{"compound": "ferroelectric orthorhombic hafnium oxide", "system": "Mg_Hf–Sc_Hf center, charge 0, spin 1/2, about C1 symmetry, nucleus: Hf with 7 O at 2.05 to 2.21 Å, 2.16 Å from the atom with the most spin", "method": "hybrid DFT (HSE06)", "remark": "a lower, rearranged state exists; the electron may be partly the host's own; the isotropic part lacks core polarization", "A_iso(¹⁷⁷Hf) [MHz]": -18.7, "axial part (A∥ − A_iso)/2 of the ¹⁷⁷Hf hyperfine tensor [MHz]": 0.56}
{"compound": "hydroxylated α-Al2O3(0001), with 15.3 bridging OH per nm²", "system": "reaction O-AlH2(NMe3)* + H2O → O-AlH(OH)(NMe3)* + H2 (co-reactant's ligand exchange; following O-H* + AlH3(NMe3) → O-AlH2(NMe3)* + H2; the grafted Al is bonded to one O and one OH of the surface), 1.37 nm² cell", "method": "r²SCAN+rVV10", "remark": "charges from the smooth valence density", "Bader partial charge q of the Al reaction center in the transition state [e]": 2.42, "Bader partial charge q of the O reaction center in the transition state [e]": -1.30}
{"compound": "α-cristobalite SiO2(101) slab bearing 4.9 single silanols (≡Si-OH) per square nanometer of surface", "system": "band of the Si-O stretch of O bonded to Hf and Si (mixed with the Hf-O stretch of O bonded to Hf and Si; one mode per cell) at the reacting site after the step O-HfBr3* + H2O → O-HfBr2(OH)* + HBr (earlier: HfBr4 binds at O-H and loses Br as HBr), simulation cell of 1.6 nm²", "method": "r²SCAN+rVV10", "remark": "such values missed their lab check in r2SCAN+rVV10; the product may have lower forms", "ω_harm [cm-1]": 1044, "harmonic frequency with H replaced by D [cm-1]": 1042}
{"compound": "monoclinic zirconia", "space_group": "P21/c", "system": "Nb_Zr–V_O center, charge -2, spin 1/2, on the O site with 4 Zr at a mean 2.21 Å, about C1 symmetry, nucleus: Zr with 6 O at 2.11 to 2.24 Å, 3.12 Å from the atom with the most spin", "method": "r²SCAN on HSE06 geometries", "remark": "not checked against measurements", "⁹¹Zr quadrupole coupling constant C_Q [MHz]": -44.0}